Simulation summary

Ba2SbVO6 [Pm] / DFT-PBE / mean interatomic distance between barium and its 7 nearest neighbouring atoms: 2.788 Å